{"compound": "RuSi", "space_group": "Pm-3m, #221", "system": "vacancy-mediated migration of potassium, replacing ruthenium, with a ruthenium-site vacancy as its partner", "method": "PBEsol on r2SCAN geometries", "remark": "not checked against measurements; may not be converged with the cell's size", "solute–vacancy binding energy (positive = attractive) [eV]": 0.42}
{"compound": "RuTi", "space_group": "Pm-3m", "system": "Re migration by the vacancy mechanism, on Ti's site, paired with a vacancy of Ti", "method": "optB86b-vdW on r2SCAN geometries", "remark": "not checked against measurements; may not be converged with the cell's size", "solute–vacancy binding energy (positive = attractive) [eV]": 0.18}
{"compound": "AuAl2", "space_group": "Fm-3m, #225", "system": "vacancy-mediated migration of potassium, replacing aluminum, with an aluminum-site vacancy as its partner", "method": "PBEsol on r2SCAN geometries", "remark": "not checked against measurements; may not be converged with the cell's size", "solute–vacancy binding energy (positive = attractive) [eV]": 1.34}
{"compound": "MoP", "space_group": "P-6m2, #187", "system": "vacancy-mediated migration of germanium, replacing phosphorus, with a phosphorus-site vacancy as its partner", "method": "PBEsol on r2SCAN geometries", "remark": "not checked against measurements", "solute–vacancy binding energy (positive = attractive) [eV]": 0.01}